- monoclinic In$_2$CdMgSc$_2$O$_8$ (Pm, No. 6): PBEsol (remark: doubtful) hole mass (harmonic mean over directions) 3.266 m_e